PBEsol ΔSCF on r2SCAN+rVV10 geometries gives an O atom (bonded to 3 Ru of the surface; one of 2 alike) of reacted O2 (split into 2 × O (on Ru)) on clean Ru(0001) (coverage 0.99 per nm²) (remark: not checked against measurements; other products may be lower) a ΔEB(O 1s) relative to O bound to 2 H in H₂O(g), with the adsorbate-free work function φ added to the Fermi-referenced EB of -4.24 eV.
HSE06 hybrid DFT predicts that interstitial Zn in zinc-blende GaAs (F-43m) (with the pure elements as reservoirs) (remark: a lower state may be missing; not checked against measurements) has a defect formation energy at mid-gap of 2.23 eV, a defect charge state q (EF at midgap) of 2 e, a charge-state +2 formation energy (EF at the VB maximum) of 0.87 eV, a charge-state +1 formation energy (EF at the VB maximum) of 1.84 eV and a charge-state 0 formation energy (EF at the VB maximum) of 3.08 eV.
one-shot HSE06 on r2SCAN+rVV10 orbitals and geometries gives an isolated slab with 8 metal-atom layers built from bulk ferroelectric Pca21 Hf₀.₅Zr₀.₅O₂ in the (011) orientation (polar axis c, Hf and Zr in alternate planes, with 1 × (Cl⁻ added on the positive face and H⁺ added on the negative face) per 37 Å² cell) (remark: not checked against measurements; rough, as the bare film leaves this phase) a formation energy per pair of surface charges from the clean film and HCl (negative when energetically favoured) of -1.185 eV.
scalar-relativistic PBE0 predicts that an isolated system of one neutral lithium atom and one neutral aluminum atom (lowest electronic state found, relative to the separate atoms) (remark: not checked against measurements) has a V(r = 0.25 Å) of 641.6 eV, a V(r = 0.3 Å) of 457.4 eV, a V(r = 0.35 Å) of 342.4 eV, a V(r = 0.4 Å) of 259.9 eV, a V(r = 0.45 Å) of 197.4 eV and a V(r = 0.5 Å) of 150.3 eV.
CCSD(T)//ωB97X-D3(BJ) gives the gas-phase DEA pathway of Ru(OH)₂ with Ru(OH)⁻ as the ionic fragment and OH as the neutral fragment (remark: not checked against measurements; a ground state's spin is unsure) a thermodynamic threshold energy at 0 K of 2.90 eV.
HSE06 + Boltzmann transport with a constant mean free path predicts that fluorite-type PtGa₂ (No. 225) (r2SCAN structure) (remark: not checked against measurements) has an orbital MR (B ⊥ I, Bλ = 100 T nm, three-axis average) of 0.42 %, an orbital MR (B ⊥ I, Bλ = 1000 T nm, three-axis average) of 15 %, a longitudinal orbital MR ratio [ρ(B) − ρ(0)]/ρ(0) at Bℓ = 100 T nm, three-axis mean of 0.32 % and a longitudinal orbital MR ratio [ρ(B) − ρ(0)]/ρ(0) at Bℓ = 1000 T nm, three-axis mean of 9.6 %.
r2SCAN meta-GGA gives an O atom (bonded to 3 In and 1 Ga; 3.58 Å from the defect) at interstitial H (charge -1; as a hydroxyl; nearest metals In at 2.6 Å, In at 2.6 Å, In at 3.2 Å, Ga at 3.2 Å and In at 3.3 Å) in amorphous In-Ga oxide (In:Ga = 3:1) (remark: not checked against measurements; a learned potential made the glass; it may ionize in a larger cell; metals trap two of the electrons, and in HSE06 such forms are almost never as stable as charge +1; without the cell's charged background, about 0.2 eV higher per unit of positive charge; with the core hole its sign may differ) a ΔEB(O 1s, initial state) with respect to the pristine-film O average of 0.60 eV and an initial-state oxygen 1s core-electron binding energy minus that of the same atom without the defect of -0.12 eV.
PBEsol on r2SCAN+rVV10 geometries predicts that an isolated slab with 8 metal-atom layers built from bulk ferroelectric Pca21 HfO₂ in the (011) orientation (polar axis c, with 3 × (O replaced by NH) on each face per 37 Å² cell) (remark: not checked against measurements; includes the effect of the field from its faces' net charge; rough, as the bare film leaves this phase) has an E_sub per O replaced by NH (referenced to the clean slab, NH₃ consumed, H₂O formed, negative if favored) of 1.173 eV.